Simulation summary

P4/nmm LaOF(001) on Fm-3m Ag(100) was studied in r2SCAN+rVV10 (remark: an idealized interface; this method failed its lab check), where its inverse interface capacitance with both electronic and lattice screening equals 0.7 m²/F and its relaxed-ion EOT penalty equals 0.3 Å. Within r2SCAN+rVV10, LaOCl(001) deposited on hexagonal Co(10-10) (remark: an idealized interface; this method failed its lab check) is found to have an inverse interface capacitance with both electronic and lattice screening of -0.3 m²/F and a relaxed-ion EOT penalty of -0.1 Å. cubic ZrO<sub>2</sub>(111) deposited on single-layer HfS<sub>2</sub> was studied in r2SCAN+rVV10 (remark: it rests on a soft mode; an idealized interface; this method failed its lab check), where its inverse interface capacitance with both electronic and lattice screening equals 5.1 m²/F and its relaxed-ion EOT penalty equals 1.8 Å. Within r2SCAN+rVV10, LaOBr(001) deposited on Au(100) (remark: an idealized interface; this method failed its lab check) is found to have an inverse interface capacitance with both electronic and lattice screening of 2.8 m²/F and a relaxed-ion EOT penalty of 1.0 Å. Within r2SCAN+rVV10, trigonal GeO<sub>2</sub>(10-10) deposited on WC(11-20) (remark: an idealized interface; this method failed its lab check) is found to have an inverse interface capacitance with both electronic and lattice screening of -1.8 m²/F and a relaxed-ion EOT penalty of -0.6 Å. monoclinic HfZrO<sub>4</sub>(001) deposited on Cu(100) was studied in r2SCAN+rVV10 (remark: an idealized interface; this method failed its lab check), where its inverse interface capacitance with both electronic and lattice screening equals 0.9 m²/F and its relaxed-ion EOT penalty equals 0.3 Å. Within r2SCAN+rVV10, I-42m Zr3GeO8(103) on Im-3m Fe(110) (remark: an idealized interface; this method failed its lab check) is found to have an inverse interface capacitance with both electronic and lattice screening of 0.4 m²/F and a relaxed-ion EOT penalty of 0.2 Å. P63/mmc BN(0001) on Fm-3m Al(111) was studied in r2SCAN+rVV10 (remark: an idealized interface; this method failed its lab check), where its inverse interface capacitance with both electronic and lattice screening equals 3.7 m²/F and its relaxed-ion EOT penalty equals 1.3 Å. P21/c La2SiO5(010) on Fm-3m Ir(111) was studied in r2SCAN+rVV10 (remark: an idealized interface; this method failed its lab check), where its inverse interface capacitance with both electronic and lattice screening equals 0.6 m²/F and its relaxed-ion EOT penalty equals 0.2 Å. Within r2SCAN+rVV10, cubic ZrO<sub>2</sub>(110) (distorted by relaxation) deposited on Ti(0001) (remark: it rests on a soft mode; an idealized interface; this method failed its lab check) is found to have an inverse interface capacitance with both electronic and lattice screening of -1.3 m²/F and a relaxed-ion EOT penalty of -0.4 Å. HfSiO<sub>4</sub>(101) deposited on phosphorene was studied in r2SCAN+rVV10 (remark: an idealized interface; this method failed its lab check), where its inverse interface capacitance with both electronic and lattice screening equals 0.8 m²/F and its relaxed-ion EOT penalty equals 0.3 Å. Within r2SCAN+rVV10, Zr<sub>3</sub>GeO<sub>8</sub>(101) deposited on Ti(0001) (remark: an idealized interface; this method failed its lab check) is found to have an inverse interface capacitance with both electronic and lattice screening of -0.1 m²/F and a relaxed-ion EOT penalty of -0.1 Å. Within r2SCAN+rVV10, ferroelectric orthorhombic HfO<sub>2</sub>(100) deposited on Ta(100) (remark: an idealized interface; this method failed its lab check) is found to have an inverse interface capacitance with both electronic and lattice screening of -0.3 m²/F and a relaxed-ion EOT penalty of -0.1 Å. Within r2SCAN+rVV10, Pbca HfO2(011) on Fm-3m Au(111) (remark: an idealized interface; this method failed its lab check) is found to have an inverse interface capacitance with both electronic and lattice screening of 1.1 m²/F and a relaxed-ion EOT penalty of 0.4 Å. CaZrO<sub>3</sub>(010) deposited on WN(10-12) was studied in r2SCAN+rVV10 (remark: it rests on a soft mode; an idealized interface; this method failed its lab check), where its inverse interface capacitance with both electronic and lattice screening equals -0.4 m²/F and its relaxed-ion EOT penalty equals -0.1 Å. Within r2SCAN+rVV10, LaLuO<sub>3</sub>(100) deposited on VN(100) (remark: an idealized interface; this method failed its lab check) is found to have an inverse interface capacitance with both electronic and lattice screening of -0.1 m²/F and a relaxed-ion EOT penalty of 0.0 Å. LaOBr(001) deposited on Rh(100) was studied in r2SCAN+rVV10 (remark: an idealized interface; this method failed its lab check), where its inverse interface capacitance with both electronic and lattice screening equals -1.0 m²/F and its relaxed-ion EOT penalty equals -0.3 Å. Mg(OH)<sub>2</sub>(0001) deposited on CoSi<sub>2</sub>(111) was studied in r2SCAN+rVV10 (remark: an idealized interface; this method failed its lab check), where its inverse interface capacitance with both electronic and lattice screening equals -3.4 m²/F and its relaxed-ion EOT penalty equals -1.2 Å. PbZrO<sub>3</sub>(001) (distorted by relaxation) deposited on NiAl(110) was studied in r2SCAN+rVV10 (remark: it rests on a soft mode; an idealized interface; this method failed its lab check), where its inverse interface capacitance with both electronic and lattice screening equals 0.5 m²/F and its relaxed-ion EOT penalty equals 0.2 Å. Within r2SCAN+rVV10, I41/amd ZrSiO4(110) on Im-3m W(110) (remark: an idealized interface; this method failed its lab check) is found to have an inverse interface capacitance with both electronic and lattice screening of -0.3 m²/F and a relaxed-ion EOT penalty of -0.1 Å. Within r2SCAN+rVV10, YOF(0001) deposited on graphene (remark: an idealized interface; this method failed its lab check) is found to have an inverse interface capacitance with both electronic and lattice screening of 10.4 m²/F and a relaxed-ion EOT penalty of 3.6 Å. AlN(10-10) deposited on HfN(100) was studied in r2SCAN+rVV10 (remark: an idealized interface; this method failed its lab check), where its inverse interface capacitance with both electronic and lattice screening equals -1.2 m²/F and its relaxed-ion EOT penalty equals -0.4 Å. Within r2SCAN+rVV10, ScAl<sub>3</sub>N<sub>4</sub>(010) deposited on Au(111) (remark: an idealized interface; this method failed its lab check) is found to have an inverse interface capacitance with both electronic and lattice screening of -1.2 m²/F and a relaxed-ion EOT penalty of -0.4 Å. YOF(01-12) deposited on Mo<sub>2</sub>N(101), which rearranged was studied in r2SCAN+rVV10 (remark: an idealized interface; this method failed its lab check), where its inverse interface capacitance with both electronic and lattice screening equals -0.7 m²/F and its relaxed-ion EOT penalty equals -0.2 Å. Pm-3m BaZrO3(100) on P42/mnm RuO2(100) was studied in r2SCAN+rVV10 (remark: it rests on a soft mode; an idealized interface; this method failed its lab check), where its inverse interface capacitance with both electronic and lattice screening equals 0.1 m²/F and its relaxed-ion EOT penalty equals 0.0 Å. Within r2SCAN+rVV10, AlN(11-20) deposited on Pd(111) (remark: an idealized interface; this method failed its lab check) is found to have an inverse interface capacitance with both electronic and lattice screening of -0.6 m²/F and a relaxed-ion EOT penalty of -0.2 Å. Within r2SCAN+rVV10, AlF<sub>3</sub>(01-12) deposited on TaC(100) (remark: an idealized interface; this method failed its lab check) is found to have an inverse interface capacitance with both electronic and lattice screening of -4.8 m²/F and a relaxed-ion EOT penalty of -1.6 Å. LaYO<sub>3</sub>(100) deposited on VN(100) was studied in r2SCAN+rVV10 (remark: an idealized interface; this method failed its lab check), where its inverse interface capacitance with both electronic and lattice screening equals 0.1 m²/F and its relaxed-ion EOT penalty equals 0.0 Å. Within r2SCAN+rVV10, triclinic HfZrO<sub>4</sub>(001) deposited on α-W(100) (remark: an idealized interface; this method failed its lab check) is found to have an inverse interface capacitance with both electronic and lattice screening of -0.9 m²/F and a relaxed-ion EOT penalty of -0.3 Å. Within r2SCAN+rVV10, SiO<sub>2</sub>(001) [I-42d] (distorted by relaxation) deposited on Ta(100) (remark: an idealized interface; this method failed its lab check) is found to have an inverse interface capacitance with both electronic and lattice screening of -2.7 m²/F and a relaxed-ion EOT penalty of -0.9 Å. Within r2SCAN+rVV10, LaOCl(001) deposited on WSi<sub>2</sub>(101) (remark: an idealized interface; this method failed its lab check) is found to have an inverse interface capacitance with both electronic and lattice screening of 4.4 m²/F and a relaxed-ion EOT penalty of 1.5 Å. Lu<sub>2</sub>O<sub>3</sub>(110) deposited on Au(110) was studied in r2SCAN+rVV10 (remark: an idealized interface; this method failed its lab check), where its inverse interface capacitance with both electronic and lattice screening equals 0.2 m²/F and its relaxed-ion EOT penalty equals 0.1 Å.